Calculated properties

Q: What does DFT (r2SCAN) give for an extra Zn atom in amorphous Cu50Zr50 (relaxed from the largest voids, mean over sites) (remark: not checked against measurements; a learned potential made the glass; other atoms move most in some hops)?
A: The dissolution energy at the saddle point of the lowest-barrier hop, relative to bulk Zn is 0.65 eV.

Q: What does RPBE ΔSCF on r²SCAN+rVV10 geometries give for a surface Co atom (bonded to 9 Co, and to Cl and Sn of the adsorbate; 0.1 Å above the adsorbate-free surface's top heavy atom) beside reacted SnCl4 (split into Sn (on Co) and 4 × Cl (on Co)) on adsorbate-free Co (0001) facet (1.19 nm⁻² coverage) (remark: its lab check passed, but had no case like this; other products may be lower; about the mean of a spin-split line)?
A: The Co 2p3/2 core-level shift with respect to the substrate line is -0.21 eV.

Task: estimate the hybrid DFT (HSE06) result for a near-interface As vacancy at Al2O3 on As-terminated GaAs(001) (9.4 Å into the GaAs from interface 1, the upper As-terminated (001) face of GaAs against Al2O3, at a site bonded to 4 Ga) (remark: one site in one model; the defect moves or rebonds away from this site).
Answer: net spin magnetic moment in charge state -2 1 μ_B, shortest Ga···Ga separation across the vacancy, charge state -2 2.52 Å and largest Hirshfeld-projected spin on any one atom, an Ga atom, charge state -2 0.20 μ_B

Q: What does DD-r²SCAN give for a cobalt dopant on a titanium site in anatase TiO2 (μ_tot(q = 0) = 1 μB, μ_tot(q = -1) = 2 μB, q = -1 in a metastable atomic configuration) (remark: the same atoms are lower as another defect; a lower electronic state was found; the host also self-traps holes; such barriers missed their lab check, and real ones can be far lower)?
A: The classical barrier for hole capture at charge state -1 (configuration-coordinate diagram) is 0.15 eV and the Marcus barrier for hole capture in charge state -1 is 0.09 eV.

Q: What does DFT (r2SCAN) give for a Ga atom (bonded to 4 O; 2.50 Å from the defect) at an O vacancy holding two H (charge +2; as one H on metal and a hydroxyl; the missing O was bonded to 2 Ga and 1 Zn; nearest metals Ga at 1.8 Å, Ga at 2.1 Å, Zn at 2.5 Å, Ga at 2.9 Å and Ga at 3.1 Å) in a-Ga-Zn-O (cation ratio Ga:Zn = 5:1) (remark: such values missed their lab check; a learned potential made the glass)?
A: The gallium-71 quadrupolar coupling C_Q is -21.6 MHz and the asymmetry parameter of the nuclear quadrupole interaction is 0.30.

Task: estimate the r²SCAN+rVV10 result for parallel bilayer of ZnCl2 in the CdI2 structure on HfS2, stacking AbC–AbC (stacking notation starts at the bottom, capitals mark anions, common in-plane lattice imposed on the layers) (remark: not checked against measurements).
Answer: VBM at Γ relative to the vacuum level above -6.567 eV, proportion of the valence-band-edge state localised in layer 1 from the bottom 100 %, proportion of the valence-band-edge state localised in layer 2 from the bottom 0.00 %, CBM at M vs. vacuum (top surface) -5.094 eV, contribution of layer 1 from the bottom to the conduction band minimum 100 % and contribution of layer 2 from the bottom to the conduction band minimum 0.00 %

Task: estimate the DFT (r2SCAN) result for an H atom (of a hydroxyl; nearest O at 0.975 and 2.30 Å; its O has Ga at 1.98 Å (which has 4 O), Zn at 2.25 Å (5 O), In at 2.29 Å (6 O)) at interstitial H (charge +1; as a hydroxyl; nearest metals Ga at 2.4 Å, Zn at 2.6 Å, Zn at 2.7 Å, In at 2.7 Å and Ga at 3.0 Å) in amorphous InGaZnO_x (In/Ga/Zn molar ratio 2/1/3) (remark: such values missed their lab check, which had only other elements; a learned potential made the glass).
Answer: ²H NMR quadrupolar coupling parameter C_Q 0.272 MHz and asymmetry parameter of the nuclear quadrupole interaction 0.06

Q: What does ωB97X-D3(BJ) give for an intermediate of the gas-phase protolysis Ru(C2H5)Cp(CO)2 + H2O2 → Ru(OOH)Cp(CO)2 + C2H6 (singlet, in which the incoming O or N is bound to a CO's carbon)?
A: The H-C bond distance (bond that forms during the reaction) is 1.10 Å and the Mayer bond order for the hydrogen–carbon bond established in the course of the reaction is 0.93.

Q: What does DD-PBE0 on HSE06 geometries give for a hydrogen interstitial paired with a vacant phosphorus site in cubic GaP (charge -1, spin 1/2, about Cs symmetry, nucleus: H with 1 Ga at 1.59 Å, part of the defect, 2.29 Å from the atom with the most spin)?
A: The isotropic ¹H HFCC a_iso is -15.5 MHz, the ¹H dipolar hyperfine coupling T (A∥ = a_iso + 2T) is 7.74 MHz and the net unpaired spin inside the atomic Voronoi polyhedron is 0.084 electrons.

Q: What does DD-r²SCAN give for a lanthanum dopant on a calcium site paired with a lanthanum dopant on a calcium site in fluorite CaF2 (charge-state-specific ground-state geometry) (remark: the spin is unsure; not checked against measurements)?
A: The Ω_rel at q = 0 is 24.0 Å3.

Q: What does PBEsol ΔSCF on r²SCAN geometries give for a copper interstitial paired with a tin dopant on a hafnium site in monoclinic HfO2 (charge +1, atom: Cu with 4 O at 1.92 to 2.41 Å, 1 Sn at 2.54 Å and 3 Hf at 2.68 to 2.82 Å, part of the defect) (remark: such values missed their lab check, which had only other elements)?
A: The Cu 2p core-level shift with respect to Cu_Hf in the -3 charge state is 2.91 eV.

Q: What does optB88-vdW//rev-vdW-DF2 give for CH3CH2I adsorbed on the Mo(110) surface with 2.3 preadsorbed acetylacetonate ligands per nm² (1.75 nm² cell, acac: acetylacetonate) (remark: the same calculation in rev-vdW-DF2 missed its lab check on clean surfaces; the layer has a lower arrangement that the search missed; the clean surface's cell may differ in width)?
A: The change in adsorption energy relative to the clean surface (positive = weaker binding) is 0.32 eV.

Q: What does DFT (r2SCAN) give for a nitrogen dopant on an oxygen site paired with a gallium dopant on a hafnium site in HfZrO4 (Pc) (ordered phase of the alloy, minimum-energy defect configuration at each q) (remark: not checked against measurements)?
A: The defect relaxation volume in charge state +1 at E_F = E_VBM is 3.4 Å3 and the Ω_rel for q = +1 with E_F at the conduction-band minimum is 5.5 Å3.

Task: estimate the HSE06 on r²SCAN+rVV10 geometries result for Zn-W co-doped m-Hf0.5Zr0.5O2 (P21/c), 3.12 cat% Zn and 3.12 cat% W (cell and ions relaxed to zero stress, single Hf15Zr15ZnWO64 SQS cell) (remark: not checked against measurements).
Answer: E − E_Pca2_1 -60.3 meV per formula unit

Task: estimate the DFT (r2SCAN) result for Na_i at the Cd core of the interstitial Frank partial dislocation in CdTe (F-43m) (Burgers vector b = 1/3⟨111⟩, dislocation line ∥ ⟨110⟩, stacking fault plane (111), most stable core found, defect spacing along the line 18.5 Å) (remark: this method missed its lab check in Si; the core shifts or is rebuilt, so it depends on the defects' spacing; includes the potential of a charged line, which depends on the cell).
Answer: defect–dislocation binding energy for q = +1, positive for attraction 0.52 eV

Task: estimate the ωB97M-V/SMD//B3LYP-D4 with 12 explicit outer waters result for the complex formation equilibrium C3H4N2 + [Co(C3H4N2)2(H2O)4]²⁺ ⇌ [Co(C3H4N2)3(H2O)3]²⁺ + H2O in aqueous medium (ligand, in any protonation state: imidazole) (remark: this method missed its lab check; the method's mean absolute error on like measurements is 2.5 log units).
Answer: log₁₀ K_bind (25 °C) 2.8 and ΔG°_rxn(25 °C) -16.1 kJ mol⁻¹

Task: estimate the hybrid DFT (HSE06) result for a zinc-on-gallium antisite defect paired with a tin dopant on a gallium site in InGaZnO4 (P2/m) (Ga and Zn ordered in rows, charge +1, spin 1/2, about C1 symmetry, nucleus: O with 1 Zn at 1.97 Å and 3 In at 2.17 to 2.19 Å, 2.87 Å from the atom with the most spin).
Answer: ¹⁷O principal hyperfine coupling constant (smallest in magnitude) 2.49 MHz, principal component of A(¹⁷O) with the second-largest magnitude 2.61 MHz, ¹⁷O HFC principal value A_ii (greatest in magnitude) -20.4 MHz and core correction A_1c to the ¹⁷O Fermi-contact hyperfine coupling 6.44 MHz

Task: estimate the hybrid DFT (HSE06) result for Ca on Al's site next to Ti on Al's site in wurtzite AlN (P63mc) (charge -1, spin 1/2, about Cs symmetry, nucleus: Ti with 4 N at 1.90 to 2.05 Å, part of the defect and with the most spin) (remark: transition-metal guests' couplings missed their lab check; the orbital term is left out, and may be large).
Answer: ⁴⁷Ti anisotropic hyperfine coupling b (A∥ = a + 2b) 15.9 MHz

Q: What does hybrid DFT (HSE06) give for defect complex of C_O and F near the interface of amorphous Al2O3 on amorphous InGaZnO4 (at a depth of 1.2 Å in amorphous InGaZnO4 from interface 1) (remark: one site in one model; the defect moves or rebonds away from this site; its depth differs with its charge)?
A: The largest Hirshfeld-projected spin on any one atom, an C atom, charge state +2 is 0.36 μ_B.

Task: estimate the CCSD(T)//ωB97X-D3(BJ) result for the gas-phase reaction B(CH3)3 + SiH3N(CH3)2 → B(CH3)2(N(CH3)2) + SiH3CH3 (remark: not checked against measurements).
Answer: enthalpy of activation at 298 K (singlet pathway, from separated reactants) 82.0 kJ mol⁻¹

Q: What does ωB97X-D3(BJ) give for the gas-phase conversion of Ta(NH2)F4 to Ta(NH2)2F3 via protonolysis by NH3 with release of HF?
A: The bond length r(Ta–F) (reactant 1, reacting bond) is 1.88 Å, the Mayer bond order (MBO) of the reactive Ta–F bond in the first reactant is 1.00, the Hirshfeld atomic charge on tantalum in reactant 1 is 0.95 e, the length of the reacting H–N bond in the second reactant is 1.01 Å and the Mayer bond order of the second reactant's reacting hydrogen–nitrogen bond is 1.00.

Task: estimate the r²SCAN+rVV10 result for the etch step (*Ge)2(*GeH)Ge(SH) + HF(g) → (*Ge)2GeF(SH) + *GeH2 (HF breaking the Ge-Ge dimer bond) on Ge(100)-(2×1), with one SH and one H on each dimer, and every SH on the same side of the row (at a site where one Ge atom starts bonded to S at 2.26, Ge at 2.45, Ge at 2.46, Ge at 2.50 Å, 1.28 nm² cell) (remark: this method missed its lab check on barriers).
Answer: E(TS) − E(adsorbed state) 1.59 eV, ΔE_TS (relative to the separated reactants) 1.08 eV and activation energy of the reverse reaction 1.50 eV

Q: What does DFT (r2SCAN) give for HfO2:Lu (Pca2₁, 6.25% cation-site substitution, 1.56% of O sites vacant for charge balance) ((111)-oriented film at +2% epitaxial strain, biaxial, one Hf30Lu2O63 special quasirandom structure, uniform switching through the t-phase) (remark: not checked against measurements)?
A: The ferroelectric switching energy barrier is 49.3 meV per formula unit, the energy difference between the reversed and initial states at fixed dopant positions is 9.6 meV per formula unit and the spontaneous polarisation along c, taken as half the switched charge is 42.3 μC/cm².

Q: What does hybrid DFT (HSE06) give for a vanadium dopant on a silicon site paired with a fluorine dopant on a carbon site in 4H-SiC (charge-state-specific ground-state geometry) (remark: not checked against measurements)?
A: The defect relaxation volume in charge state +2 at E_F = E_VBM is 8.1 Å3, the Ω_rel for q = +2 with E_F at the conduction-band minimum is 8.8 Å3, the rate of change of the formation energy with equibiaxial tensile strain in (001), charge +2, Fermi level at the top of the valence band is -298 meV/%, the rate of change of the formation energy with uniaxial-stress tensile strain along [100], q = +2, Fermi energy at the valence band edge, lowest value over orientations is -120 meV/% and the maximum strain derivative of the defect formation energy over orientations, uniaxial tension along [100], charge state +2, Fermi level at the VBM is -117 meV/%.

Q: What does PBEsol ΔSCF on r²SCAN+rVV10 geometries give for a C atom (bonded to 3 H and C; one of 2 alike) of intact adsorbed InMe2(OiPr) on α-cristobalite SiO2(101) surface with 4.9 single silanol groups per nm² (0.61 nm⁻² coverage) (remark: not checked against measurements; at best metastable, as a reacted form is lower)?
A: The core-level C 1s binding-energy shift (relative to C bonded to 3 H and C in gaseous InMe2(OiPr), a mean over 2 such atoms) is 0.07 eV.

Task: estimate the r²SCAN ΔSCF on r²SCAN+rVV10 geometries result for a Mo atom (in C5MoO5; bonded to 4 C and O, and to 2 Pd of the surface) of reacted Mo(CO)6 (split into C5MoO5 (on Pd) and CO (on Pd)) on adsorbate-free Pd (111) facet (0.95 nm⁻² coverage) (remark: its lab check passed, but had no case like this; its calibration, in a metal, may not carry over; other products may be lower; less sure for a transition metal in a compound).
Answer: E_B(Mo 3d5/2) (E_F = 0, calibrated to one experimental line) 227.65 eV

Task: estimate the PBEsol on r²SCAN geometries result for vacancy-mediated hafnium diffusion in Ti2AlN (P63/mmc) (substitutional on the Al site, paired with V_Al) (remark: not checked against measurements).
Answer: solute–vacancy binding enthalpy at 0 K (positive when the pair is bound) 0.02 eV

Task: estimate the r²SCAN+rVV10 result for the reaction ZnEt2 → ZnEt* + Et* (dissociative adsorption) on bare InP(110) (1.47 nm² cell).
Answer: product-state bond length of the newly formed Zn–P bond 2.22 Å and product-state bond length of the newly formed C–In bond 2.19 Å

Q: What does LAK on r²SCAN geometries give for an O atom (bonded to 2 Ga; to 3 Ga without the defect; 1.58 Å from the defect) at interstitial H (charge +1; as a hydroxyl; nearest metals Ga at 2.3 Å, Zn at 2.4 Å, Zn at 2.4 Å, Ga at 2.7 Å and Ga at 3.0 Å) in amorphous InGaZnO_x (In/Ga/Zn molar ratio 1/4/1) (remark: such values missed their lab check; a learned potential made the glass; the sign means little, as η is near 1)?
A: The C_Q(¹⁷O) is -3.76 MHz.

Q: What does RPBE give for copper diffusion along the (001) Σ5 twist boundary in fcc Rh (remark: the same calculation in r2SCAN missed its lab check; may depend on the cell's width)?
A: The change in diffusion activation energy from bulk to boundary (direction of lowest activation energy) is -1.59 eV and the Q_gb − Q_v + E_seg (minimum over directions, E_seg < 0 for segregation) is -1.79 eV.

Q: What does LC-ωPBE-D3(BJ)/SMD//B3LYP-D4 give for the aqueous cleavage of the Si-Si bond of SiH3-SiH3 (a cluster model of silicon) by water (no further explicit waters, etchant at 1 mol/L, direct path with no adduct) (remark: this method missed its lab check; a structure keeps a stray imaginary mode)?
A: The free energy of the pre-reaction complex with respect to the isolated reactants at 25 °C is 10.4 kJ mol⁻¹.

Q: What does DFT (r2SCAN) give for a single F atom inserted into amorphous Al60Ti40 (most stable site in one supercell, with Ti atoms at 2.00, 2.03, 2.06 and 2.08 Å) (remark: a learned potential made the glass)?
A: The F vib. freq. (lowest of 3, fixed host) is 297 cm⁻¹, the second-highest of the three vibrational frequencies of F in the frozen host is 344 cm⁻¹ and the F vib. freq. (highest of 3, fixed host) is 496 cm⁻¹.